DFT results

| formula | case | functional | oxygen–hydrogen bond length for the most positive hydrogen [angstrom] | E_ZPE [kJ mol⁻¹] | CN(Ge) |
|---|---|---|---|---|---|
| aqueous species Ge(H3SiO4)2(OH)4²⁻ | octahedral, singlet, ligand bound by 2 O, protonated at O ×6; ligand, in any protonation state: silicate | B3LYP-D4/C-PCM with no outer waters | 0.968 | 396.9 | 6 |
| aqueous species Ge(C7H4O3)(OH)4²⁻ | octahedral, singlet, ligand bound by 1 carboxyl O and 1 phenolic O; ligand, in any protonation state: salicylate | B3LYP-D4/C-PCM with no outer waters | 0.968 | 394.8 | 6 |